Computed values

formula & case & functional & remark & result \\
\hline
cyclo[C(CHCH)CHCHCHCHCH]* on Mo(321) & - & rev-vdW-DF2 & - & net adsorbate charge (Bader partitioning of the electron density) -1.80 e; work-function difference between the surface with and without the adsorbate, one adsorbate per 1.11 nm² -0.55 eV; harmonic ν$_{max}$ of the adsorbate 3074 cm-1 \\
SiHMe3 adsorbed on amorphous SiO2 with 4.1 OH per nm² & 0.69 intact molecules per nm² & r²SCAN+rVV10 & one small patch, and a learned potential made the glass; the surface is metastable, as it has a lower form & Bader net charge on the adsorbed molecule or its fragments 0.03 e; vacuum energy level shift on adsorption -0.06 eV \\
Ru(cyclo[CH$_2$CHCHCHCHCH])(CO)$_3$ on Ru(0001) & - & rev-vdW-DF2 & some starts fell apart, so it may be short-lived & net adsorbate charge (Bader partitioning of the electron density) -1.20 e; work-function difference between the surface with and without the adsorbate, one adsorbate per 1.59 nm² -0.38 eV; harmonic ν$_{max}$ of the adsorbate 3070 cm-1 \\
CF adsorbed on Rh(111) & - & rev-vdW-DF2 & - & net adsorbate charge (Bader partitioning of the electron density) -0.30 e; work-function difference between the surface with and without the adsorbate, one adsorbate per 1.01 nm² 0.10 eV; harmonic ν$_{max}$ of the adsorbate 1116 cm-1 \\
WOCl$_4$ on 1 ML H-capped Si(111) (one H atop each top Si) & 0.87 intact molecules per nm² & r²SCAN+rVV10 & the gap nearly closes, so it's sensitive to the cell and method & Bader net charge on the adsorbed molecule or its fragments -0.11 e; vacuum energy level shift on adsorption 0.59 eV \\
trifluoroacetylacetone (enol) adsorbed on amorphous HfO2 with 6.7 OH per nm² & 0.84 intact molecules per nm² & r²SCAN+rVV10 & one small patch, and a learned potential made the glass; at best metastable, as a reacted form is lower in r2SCAN+rVV10 & Bader net charge on the adsorbed molecule or its fragments -0.04 e; vacuum energy level shift on adsorption -0.03 eV \\
cyclo[C(CH$_2$CH$_3$)CH$_2$CH$_2$CHCH]* on Ir(211) & - & rev-vdW-DF2 & - & net adsorbate charge (Bader partitioning of the electron density) -0.03 e; work-function difference between the surface with and without the adsorbate, one adsorbate per 1.09 nm² -0.99 eV; harmonic ν$_{max}$ of the adsorbate 3066 cm-1 \\
SiMe3Cl adsorbed on a free sheet of graphene & 0.77 intact molecules per nm² & r²SCAN+rVV10 & - & Bader net charge on the adsorbed molecule or its fragments 0.00 e; adsorbate-induced work-function shift, Δφ -0.22 eV \\
SiH$_3$ on the Si-terminated (111) facet of TiSi$_2$ (C54 structure) after preadsorption of 4.4 CH$_3$CH(CH$_3$)O per nm² & A = 1.36 nm² & rev-vdW-DF2 & the surface itself rearranges; an adsorbed state may be short-lived; the layer has a lower arrangement that the search missed; the search may have missed a lower arrangement of the layer & net adsorbate charge (Bader partitioning of the electron density) -0.23 e; ΔWF on adsorption 0.25 eV; harmonic ν$_{max}$ of the adsorbate 2276 cm-1 \\